crystal & case & method & remark & result \\
\hline
C on O's site with added H near the interface of amorphous SiO2 on amorphous InGaZnO4 & 4.0 Å into the amorphous InGaZnO4 from interface 1 & hybrid DFT (HSE06) & one site in one model; includes a wider rearrangement of the stack; an unsure charge correction; the passivant doesn't stay bonded at the defect; not checked against measurements & binding energy relative to interstitial H 6.0 Å into amorphous InGaZnO$_4$, bound positive, Fermi level at the amorphous InGaZnO$_4$ valence band edge 0.00 eV; binding energy relative to interstitial H 6.0 Å into amorphous InGaZnO$_4$, bound positive, midgap Fermi level of amorphous InGaZnO$_4$ 0.00 eV \\
Fe on Ga's site with added H near the interface of Si3N4 on the polar faces of GaN & distance from interface 1 3.2 Å, within GaN, (0001) Ga-face in contact with Si$_3$N$_4$ & hybrid DFT (HSE06) & one site in one model; its depth differs with its charge & net spin moment, q = -1 3 μ_B; Hirshfeld spin moment of the Fe atom carrying the most spin, charge state -1 3.18 μ_B \\
HfI4 adsorbed on Si-terminated HfSi(210) (axes b < c < a) & - & rev-vdW-DF2 & this method missed its lab check & adsorption energy E$_{ads}$ (negative = bound) -3.42 eV; formation energy E$_f$ with respect to solid hafnium and gaseous HI and H$_2$ -8.39 eV \\
CH$_3$OH adsorbate on Ru(0001) predosed with 2.9 tmm per square nanometre & 1.02 nm² cell, tmm: trimethylenemethane & rev-vdW-DF2 & this method missed its lab check on clean surfaces; it binds differently on the clean surface & adsorption energy relative to that on the clean surface (positive = destabilized) 0.50 eV \\
m-zirconium oxide & point defect $\mathrm{C_{O}}$, O sublattice position coordinated by 3 Zr atoms, mean separation 2.09 Å, total spin magnetization 2 μB (charge state +2), 1 μB (charge state +1), metastable state of the +1 defect & r²SCAN + one-dimensional multiphonon theory with HSE06 coupling & one charge is never the lowest (negative U); the spin is unsure; from an extrapolated curve; other routes probably dominate; such values missed their lab check badly, and real capture can be far faster & direct MPE electron capture cross section at 300 K (initial charge +2) 1.3e-16 cm² \\
monoclinic hafnium dioxide & $\mathrm{S_{O}}$–$\mathrm{Al_{Hf}}$ complex, charge +3, at a 3-fold site of O, C1 symmetry, local vibrational mode: the highest of 2, mainly a stretch of O-S & DFT (r2SCAN) & its lab check passed, but had no case like this & harmonic frequency shift Δω for ³⁴S relative to ³²S at the defect's sulfur site -7.5 cm-1; Δω$_{harm}$ (¹⁶O → ¹⁸O at an O site 1.56 Å from the defect S) -35.5 cm-1 \\
bare β-Si3N4(0001) & F atom (in F4Mo; bonded to Mo; F-Mo 1.83 Å; one of 2 alike) of reacted MoF6 (split into F3Mo (on N) and 3 × F (on Si)), coverage 0.67 per nm² & HSE06 ΔSCF on r²SCAN+rVV10 geometries & its lab check passed, but had no case like this; the surface is metastable, as it has a lower form; other products may be lower; less sure, as electrons probably drifted into a level that the hole pulls down & F 1s binding energy (referenced to the vacuum level of the adsorbate-free surface, calibrated to one measured line) 691.24 eV \\
pristine TiN(100) & Cl atom (bonded to Ti of the surface) of the adsorbed product of the step BCl3 → BCl2* + Cl*, adsorbed at an areal density of 0.86/nm² & RPBE ΔSCF on r²SCAN+rVV10 geometries & not checked against measurements; the product may have lower forms & Cl 2p3/2 binding energy shift relative to Cl bonded to B in gas-phase BCl$_3$ (work function of the adsorbate-free surface added) -6.13 eV \\
hydroxylated hexagonal La2O3(0001), with 10.0 OH per nm² & surface O atom (bonded to 2 La, and to Si of the adsorbate; 0.1 Å above the adsorbate-free surface's top heavy atom) beside reacted SiCl4 (split into Cl3Si (on O) and Cl (on La)), coverage 0.83 per nm² & r²SCAN ΔSCF on r²SCAN+rVV10 geometries & its lab check passed, but had no case like this; one of several forms of this termination; the surface is metastable, as it has a lower form; other products may be lower; a little less sure, as it converged slowly & O 1s binding energy (referenced to the vacuum level of the adsorbate-free surface, calibrated to one measured line) 534.27 eV \\
OH⁻-mediated Mo–O bond scission in the MoO$_3$ model cluster MoO$_2$(OH)-OMoO$_2$OH in water & 6 extra explicit H2O, [etchant] = 1 M, hydrolysis pathway & PBE0-D3(BJ)/SMD//B3LYP-D4 & this method missed its lab check; the metal has fewer neighbors than in many solids, so may react far more easily than its film; the metal may hold too few waters; ωB97M-V's barriers on metals are below measured ones; forms with a further bridge, which can be much lower, were left out & overall free-energy barrier ΔG‡ (25 °C, largest climb from the reactants or any earlier minimum) 21.9 kJ/mol; log10 of the pseudo-first-order Eyring rate constant per bond in s⁻¹ at 25 °C and 1 mol/L etchant 9.0 \\
a-Ga-Zn-O (cation ratio Ga:Zn = 2:1) & Ga atom (bonded to 4 O; 3.53 Å from the defect) at interstitial H (charge -1; as H on metal; nearest metals Ga at 1.6 Å, Ga at 3.3 Å, Ga at 3.4 Å, Ga at 3.5 Å and Ga at 3.5 Å) & HSE06 on r²SCAN geometries & such values missed their lab check; a learned potential made the glass; usually not the lowest form at this charge & ⁷¹Ga C_Q -15.1 MHz \\
AlCl3 adsorbed on Al/Rh-terminated RhAl(110) precovered with 15.8 Rh per nm² & 1.01 nm² cell & RPBE//rev-vdW-DF2 & the same calculation in rev-vdW-DF2 missed its lab check on clean surfaces; an adsorbed state may be short-lived & adsorption energy E$_{ads}$ (negative = bound) -1.07 eV \\
6-fold site of α-AlF$_3$(01-12) & reaction Al(DME)* + 3 F* → Al vacancy + AlF3(DME)(g) (DME = 1,2-dimethoxyethane) at a top Al atom (originally bonded to 6 F), 1.92 nm² slab cell & r²SCAN+rVV10 & not checked against measurements & ΔE$_{des}$ of the etch product 6.75 eV \\
the reaction Sc(acac)3* → Sc(acac)2* + acac* on Al/Sc-terminated Al3Sc(111) precovered with 15.3 Al per nm² & 2.03 nm² cell, acac: acetylacetonate & RPBE//rev-vdW-DF2 & the barrier may be far too high, as the path may not begin at the reactant's lowest pose; the surface itself rearranges; DFT didn't follow the whole path & saddle-point energy with respect to the gaseous reactant 1.35 eV \\
AlH$_2$Cl* → AlHCl* + H* on Al/Cu-terminated θ-CuAl$_2$(101) & - & r²SCAN+rVV10//rev-vdW-DF2 & the same calculation in rev-vdW-DF2 missed its lab check & activation barrier relative to the adsorbed reactant 0.10 eV; saddle-point energy with respect to the gaseous reactant -1.63 eV \\
gas-phase dissociation SbMe2(NEtMe)⁺ → SbMe2⁺ + NEtMe & - & ωB97M-V//ωB97X-D3(BJ) & not checked against measurements & fragmentation energy at 0 K 2.50 eV \\